Within r2SCAN+rVV10, Bi1 Hg1 K1 (P4/nmm) is found to have a cell volume per atom of 33.4 Å³/atom.
Within r2SCAN, of the electrons alone, at long wavelengths, LiTaWO6 (R3) is found to have a refr. index of 2.258 and an optical birefringence of 0.023.
Cu4 K1 S3 (P4/mmm) was studied in r2SCAN+rVV10, where its photon-energy span of the optically clear window above the lowest-lying plasmon mode equals 0.24 eV, its width of the energy window where the principal components of Re ε differ in sign equals 0.00 eV, its C* value in CIELAB colour space equals 7, its CIE 1976 lightness (L*) equals 51, its a* (CIE 1976 L*a*b*) equals -7 and its b* value equals 2.
Ru4 Sb12 Th1 (Im-3) was studied in r2SCAN, where its net magnetization equals 0.00 μB/atom.
Within r2SCAN, Cu1 O1 Tl1 (I-4m2) is found to have an effective mass of electrons of 0.50 m_0.
Within r2SCAN, Hf1 Hg1 Se4 Tl2 (C2/c) is found to have a ρ of 8.20 g/cm^3, a ΔE vs. competing phases of 45 meV/atom and a cohesive energy per atom of 3.44 eV atom⁻¹.
Within r2SCAN, initial state alone, O49 Sr19 V12 (P3) (element: O) is found to have a mean O 1s core-electron binding energy (CEBE) neglecting final-state effects of 528.14 eV and a range of initial-state O 1s binding energies across sites of 3.51 eV.
Within phonons alone in PBEsol, at 300 K, Ti7C (P3m1) is found to have an electron MFP at 300 K of 2.1 nm.
Within r2SCAN, Ti2GaN MAX phase is found to have a ρ of 5.78 g/cm^3, a ΔE vs. competing phases of -42 meV/atom, a cohesive energy per atom of 5.57 eV atom⁻¹ and a N(EF) of 0.41 per eV per atom. In the lab, it shows a density of 5.75 g/cm³ (hexagonal, calculated from lattice parameters).
C1 In7 Nb2 (R-3m) was studied in PBEsol, where its ρ equals 7.82 g/cm^3 and its N(EF) equals 0.43 per eV per atom.
LuRuC (P42/mmc) was studied in r2SCAN+rVV10, where its ρ equals 10.39 g/cm^3, its ΔE vs. competing phases equals 108 meV/atom, its cohesive energy per atom equals 6.66 eV atom⁻¹ and its N(EF) equals 0.47 per eV per atom.
Within r2SCAN, K1 N2 Ta1 (I-42d) is found to have a net magnetization of 0.00 μB/atom.